Computed values

With HSE06-D3//r2SCAN+rVV10, we obtain for BH₃ adsorbed on single-layer MoS₂ without a substrate (adsorbed without dissociation, 0.72/nm²) (remark: not checked against measurements; counts from the monomer, though the vapour can be largely dimers) an adsorption energy (negative if bound) of -0.90 eV. With DFT (PBEsol), we obtain for Si_Al at the Σ3 (112)[11̄0] STGB in CsCl-type RhAl (solute coverage of one atom per 0.87 nm²) (remark: not checked against measurements) a Rice-Wang change in the work of separation per solute atom (negative if embrittling) (solute at its most stable site on either fracture surface) of -0.52 eV. Calculations on initially clean rutile TiO₂(110) with 7.8 O atoms per nm² each replaced by 2 F atoms (periodic surface cell, 1.15 nm² in area) with r2SCAN+rVV10 (remark: a rebuilt layer, which a real surface needn't reach; from a provisional projection; sensitive to the slab's thickness) yield a mean F-Ti ICOHP (added F bonded to 2 Ti) of -3.22 eV and a mean F-Ti bond order ICOBI (added F bonded to 2 Ti) of 0.40. With rev-vdW-DF2, we obtain for an adlayer of SiH3 on Si-terminated TaSi2(10-12) (1.53 nm² cell) a work function (0.7 per nm²) of 4.85 eV, a mean Bader charge per adsorbate (0.7 per nm²) of -0.47 e, a work function (2.6 per nm²) of 4.43 eV, a mean Bader charge per adsorbate (2.6 per nm²) of -0.28 e, a work function (3.9 per nm²) of 4.22 eV and a mean Bader charge per adsorbate (3.9 per nm²) of -0.28 e. With r2SCAN+rVV10, we obtain for the reaction [C4H9S]* + HfCl4 → Cl* + [C4H9S]HfCl3 at a full inhibitor layer of butanethiol (bound by BuSH → C4H9S* + ½ H2; 5.9 per nm²) on bare Mo(110) (1.54 nm² cell) (remark: not checked against measurements; from a constrained structure, not a true saddle; the top may be a constrained point on the way into the layer) a transition-state energy (relative to the separated reactants) of 2.67 eV. Calculations on the reaction Si₂H₆* → SiH₃SiH₂* + H* on Ru/Si-terminated CsCl-type RuSi(110) with harmonic transition-state theory on r2SCAN+rVV10//rev-vdW-DF2 (remark: the same calculation in rev-vdW-DF2 missed its lab check on barriers; it probably has a faster way to split) yield a log10 of the reaction probability per collision from the gas (300 °C) of 0.0. With DD-r2SCAN, we obtain for S on O's site in monoclinic ZrO2 (P21/c) (in its lowest form at each charge) (remark: the supercell may bias an open shell's anisotropy; not checked against measurements) a slope of the formation energy with tensile biaxial strain in the (001) plane (charge -1, Fermi level at the valence band top) of -315 meV/% and a slope of the formation energy with tensile strain under uniaxial stress along [100] (charge -1, Fermi level at the valence band top) of -51 meV/%. With r2SCAN ΔSCF on r2SCAN+rVV10 geometries, we obtain for an S atom (in SH; bonded to H, and to Si of the surface) of reacted H2S (split into SH (on Si) and H (on Ge)) on clean Si₀.₅Ge₀.₅(100)-p(2×2) with buckled dimers (surface coverage 0.82 nm⁻²) (remark: its lab check passed, but had no case like this; one random arrangement of the alloy; other products may be lower) a core-level S 2p3/2 binding energy (from the vacuum level of the adsorbate-free surface, calibrated to one measured line) of 167.20 eV. Calculations on one impact of a neutral 6.8 eV Xe atom on bare Pt(111) (incident at 45° from the normal, on a line that passes 1.37 Å from Pt at the top and 0.74 Å from Pt at the top, slab at 0 K) with r2SCAN molecular dynamics (remark: not checked against measurements; one trajectory, not a mean) yield a number of the slab's bonds left broken of 0.00. With r2SCAN meta-GGA, we obtain for an O atom (bonded to 1 In, 2 Ga and 1 Zn; 3.63 Å from the defect) at interstitial H (charge +1; as a hydroxyl; nearest metals Ga at 2.3 Å, Zn at 2.6 Å, Zn at 2.7 Å, Ga at 2.9 Å and In at 3.1 Å) in amorphous InGaZnO₄ with a low mass density of 5.53 g cm⁻³ (remark: such values missed their lab check; a learned potential made the glass) a quadrupole coupling C_Q of ¹⁷O of -2.92 MHz and a field-gradient asymmetry η of 0.83. With ωB97M-V//ωB97X-D3(BJ), we obtain for the reactant complex of the gas-phase reaction MoOCl4 + Si(OH)2(OSiH3)2 → MoO(OSi(OH)(OSiH3)2)Cl3 + HCl (singlet; second reactant: a molecular model of a geminal silanol; surface modeled: silica) (remark: not checked against measurements) an enthalpy at 298 K relative to the separated reactants of -70.9 kJ/mol. Calculations on the etch step (*Si)3Si(OH) + H2O(g) → (*Si)2Si(OH)2 + *SiH (H2O breaking the Si-Si back bond) on hydrogen-terminated silicon (111) with one Si-H bond per top-layer atom (simulation box with 1.15 nm² in-plane area) with transition-state theory on r2SCAN+rVV10 (remark: this method missed its lab check on barriers) yield a log10 of the rate of crossing the barrier in s⁻¹ (from the gas at 1 Torr, per free site, 25 °C) of -22.4, a log10 of the rate of crossing the barrier in s⁻¹ (from the gas at 1 Torr, per free site, 250 °C) of -12.0, a log10 of the rate of crossing the barrier in s⁻¹ (from the gas at 1 Torr, per free site, 600 °C) of -6.3, a log10 of the rate constant of crossing the barrier in s⁻¹ (from the adsorbed state, 25 °C) of -19.2, a log10 of the rate constant of crossing the barrier in s⁻¹ (from the adsorbed state, 250 °C) of -6.0 and a log10 of the rate constant of crossing the barrier in s⁻¹ (from the adsorbed state, 600 °C) of 1.1. With r2SCAN + a Boltzmann size-effect model, we obtain for MgAlSi (Pnma) ((001) top surface, current along [010], single crystal with fully diffuse surfaces) (remark: not checked against measurements; its bulk resistivity comes from a calculation that missed its lab check) a thin-film resistivity at 295 K (5 nm thick) of 19.8 μΩ cm, a thin-film resistivity at 295 K (10 nm thick) of 14.3 μΩ cm and a thin-film resistivity at 295 K (20 nm thick) of 11.3 μΩ cm. With r2SCAN meta-GGA, we obtain for a defect pair of a substitutional B impurity at the C site and a vacancy on the C sublattice in 4H-silicon carbide (P6₃mc) (polytype 4H, defect charge +1, C position with 4-fold Si coordination at 1.89 Å) a Bader charge of Si (one atom 1.2 Å from the defect's centre) of 2.10 e, a Bader charge of Si (one atom 2.5 Å from the defect's centre, the 3rd highest in value of 3 sorts there) of 2.21 e, a Bader charge of Si (one atom 2.5 Å from the defect's centre, the 2nd highest in value of 3 sorts there) of 2.34 e, a Bader charge of Si (mean over 2 atoms 2.5 Å from the defect's centre, the highest in value of 3 sorts there) of 2.59 e, a Bader charge of C (mean over 2 atoms 2.7 Å from the defect's centre) of -2.70 e and a Bader charge of Si (one atom 3.3 Å from the defect's centre, the lower in value of 2 sorts there) of 2.10 e. Calculations on the gas-phase reaction AlMe2(NH2) → AlMe(NH2) + Me with a collision-limit estimate on ωB97M(2)//PBE0-D3(BJ) (remark: not checked against measurements) yield a log10 of an upper bound on the high-pressure rate constant in s⁻¹ (200 °C) of -20.7, a log10 of an upper bound on the high-pressure rate constant in s⁻¹ (300 °C) of -13.9 and a log10 of an upper bound on the high-pressure rate constant in s⁻¹ (400 °C) of -9.1. With PBE0-D3(BJ), we obtain for the gas-phase reaction NbFCl4 → NbCl4 + F a Nb-F distance to the leaving ligand in the reactant of 1.864 Å, a total Wiberg-Mayer bond order to the leaving ligand of 0.81, a relaxed force constant of the bond that breaks of 401 N/m, a Bader charge on the leaving ligand in the reactant of -0.63 e and an electronic dissociation energy to unrelaxed fragments of 496 kJ/mol. Calculations on TiO₂ (anatase, 8 f.u.) with 2 of the Ti sites occupied by Bi and 1 of the O sites vacant (energetically preferred among sampled configurations, mechanically free) with DFT (PBEsol) (remark: the same calculation in r2SCAN+rVV10 missed its lab check; the anatase cell is probably only metastable; these methods wrongly put other TiO2 phases below rutile) yield an energy relative to the rutile phase of -115.0 meV per formula unit. With r2SCAN+rVV10, we obtain for one H2O molecule in non-crystalline SiO₂ (TS geometry at one supercell's bottleneck, centred 1.96 Å from the nearest atom of the empty host, with a closest O–Si contact of 2.01 Å) (remark: a learned potential made the glass; what the saddle joins is unconfirmed; the barrier is only a lower bound for its path) a harmonic wavenumber of the guest with the glass held still (7th highest mode) of 300 cm-1 and a harmonic wavenumber of the guest with the glass held still (8th highest mode) of 260 cm-1. With r2SCAN meta-GGA, we obtain for a Zn atom (neighbours O at 1.92, 1.99, 2.06 and 2.11 Å; H at 1.67 Å; nearest metal Zn at 2.82 Å; 1.67 Å from the defect) at interstitial H (charge 0; as H on metal; nearest metals Zn at 1.7 Å, Zn at 1.7 Å, Ga at 2.7 Å, Zn at 3.1 Å and In at 3.2 Å) in amorphous 1:1:2 indium-gallium-zinc oxide (remark: a learned potential made the glass; the structure isn't a minimum in HSE06; this form is never the stable one in HSE06) a net s spin on the atom (in its PAW sphere) of -0.011 electrons, a net p spin on the atom (in its PAW sphere) of 0.004 electrons and a net d spin on the atom (in its PAW sphere) of 0.086 electrons. With RPBE//rev-vdW-DF2, we obtain for the TiNI₂ + H → TiNI + HI reaction with all species adsorbed on N/Ti-terminated TiN(100) (remark: this method puts whole depositions too far uphill) a reaction energy (each species adsorbed separately) of 2.11 eV. Calculations on an O atom (bonded to 1 In and 2 Ga at 1.82 to 2.06 Å) in amorphous In-Ga-Zn oxide (In:Ga:Zn = 1:4:1) (defect-free, quenched sample 2) with HSE06 on r2SCAN geometries (remark: such values missed their lab check; a learned potential made the glass; the sign means little, as η is near 1) yield a quadrupole coupling C_Q of ¹⁷O of 4.90 MHz. With scalar-relativistic r2SCAN, we obtain for an isolated pair of neutral Zr and I atoms (lowest electronic state found, head-on collision, by centre-of-mass energy) (remark: not checked against measurements; r2SCAN's free Zr atom has a configuration that isn't the lowest in CCSD(T)) a distance of closest approach (at 1 eV) of 2.061 Å, a distance of closest approach (at 3 eV) of 1.980 Å, a distance of closest approach (at 10 eV) of 1.807 Å, a distance of closest approach (at 30 eV) of 1.570 Å and a distance of closest approach (at 100 eV) of 1.256 Å. Calculations on c-C(CHCH₂)CHCHCHCH on CoAl(110) with mixed Al/Co termination with optB88-vdW//rev-vdW-DF2 (remark: the same calculation in rev-vdW-DF2 missed its lab check) yield a formation energy (against CH4(g) and H2(g)) of 6.20 eV. With scalar-relativistic CCSD(T), we obtain for an isolated F⁰–Br⁰ atom pair (lowest state found, referenced to the free atoms) (remark: not checked against measurements) an interaction energy (1.6 Å apart) of -2.184 eV. With r2SCAN+rVV10, we obtain for tetragonal (P42/nmc) Hf0.5Zr0.5O2 with Si on 3.12% of the cation sites and uncompensated vacancies on 3.12% of the O sites (stress-free, one quasi-random Zr16Hf15SiO62 cell) a volume per cation site of 32.99 Å³. With collision-limit rate theory on PW6B95-D3(BJ)//ωB97X-D3(BJ), we obtain for the homogeneous gas reaction in which HfCl₄ and BH₃ swap ligands to yield HfHCl₃ and BH₂Cl (remark: not checked against measurements; no saddle was found, and the real rate may be far lower) a log10 of an upper bound on the rate constant in cm³ molecule⁻¹ s⁻¹ (100 °C, high-pressure limit) of -21.7, a log10 of an upper bound on the rate constant in cm³ molecule⁻¹ s⁻¹ (200 °C, high-pressure limit) of -18.7, a log10 of an upper bound on the rate constant in cm³ molecule⁻¹ s⁻¹ (300 °C, high-pressure limit) of -16.8 and a log10 of an upper bound on the rate constant in cm³ molecule⁻¹ s⁻¹ (400 °C, high-pressure limit) of -15.4. Calculations on the reaction Ru(tmm)(CO)3 → Ru(tmm)(CO)2* + CO (Ru(tmm)(CO)3 = tricarbonyl(trimethylenemethane)ruthenium) at a full inhibitor layer of acetic acid (bound by AcOH + OH* → C2H3O2* + H2O; 3.9 per nm²), less one molecule per cell, on a-Ta₂O₅ with an OH site density of 4.7 sites/nm² (1.27 nm² of surface per supercell) with HSE06-D3(BJ)//r2SCAN+rVV10 (remark: not checked against measurements; one patch of a glass that a learned potential made; other bonds change too; the slab has a lower form) yield a reaction energy (from the separated reactants to the adsorbed products) of 0.25 eV and a reaction energy (from the separated reactants to the separated products) of 0.41 eV. With DFT-LDA, we obtain for Zn-doped wurtzite GaN with 12.5% cation substitution and compensating N vacancies on 4.17% of N sites (stress-free, Ga₄₂Zn₆N₄₆ SQS supercell, one configuration) (remark: not checked against measurements) a lattice constant a of 3.171 Å and a lattice constant c of 5.168 Å. Calculations on H interstitial in amorphous In-Ga-Zn-O (In:Ga:Zn = 1:3:2) (168-atom supercell, sample 7) with HISS (remark: a learned potential made the glass; not checked against measurements) yield a transition level below conduction band (+1/-1, between each charge's most stable site, counting only the hydride at -1) of 0.03 eV and a transition level below conduction band (+1/-1, between each charge's most stable site) of 0.10 eV. With HSE06 ΔSCF on r2SCAN geometries, we obtain for a defect pair of a substitutional W impurity at the Hf site and a vacancy on the Hf sublattice in HZO (Pc) (polar orthorhombic phase, Hf and Zr in alternate (001) planes, charge -2, atom: O with 2 Zr at 2.06 to 2.09 Å and 1 Hf at 2.12 Å, 2.3 Å from the defect) (remark: such values missed their lab check) a core-level O 1s binding-energy shift (relative to the same site in the perfect crystal) of -1.15 eV and a core-level O 1s binding-energy shift (relative to the mean over O's sites in the perfect crystal) of -0.92 eV. With RPBE ΔSCF on r2SCAN+rVV10 geometries, we obtain for a Cl atom (bonded to Si, and to Ir of the surface) of intact adsorbed SiMe3Cl on Ir(111) with a quarter monolayer of O adsorbed at fcc hollows in a (2×2) pattern (surface coverage 0.98 nm⁻²) (remark: its lab check passed, but had no case like this; at best metastable, as a reacted form is lower) a core-level Cl 2p3/2 binding energy (from the Fermi level, calibrated to one measured line) of 199.24 eV. Calculations on Si–N bond cleavage by HF together with H₃O⁺ in the silicon nitride cluster model Si(OH)₃-NHSi(OH)₃ in aqueous solution (associative mechanism, 3 additional explicit waters, preformed etchant complex at 1 mol/L) with ωB97M-V/C-PCM//B3LYP-D4 (remark: this method missed its lab check) yield a Gibbs energy of the reactant complex relative to the separated reactants (25 °C) of 12.7 kJ/mol, a Gibbs energy of the intermediate relative to the separated reactants (adduct, 25 °C) of -28.3 kJ/mol, a Gibbs energy of the second transition state relative to the separated reactants (Si-N breaks, 25 °C) of -11.1 kJ/mol and a Gibbs energy of the product complex relative to the separated reactants (25 °C) of -87.5 kJ/mol.